{"compound": "TaPd5Si", "space_group": "P4/mmm", "method": "optB88-vdW", "volume [Å³ per atom]": 15.7}